crystal; space group; theory; lowest zone-center optical phonon frequency (negative if imaginary) [cm⁻¹]
CoPtNi; P3m1; EAM (force field); 82.08
Ag2Ni3Sn2; C2/m; MACE-MPA-0 (machine-learned potential); 50.93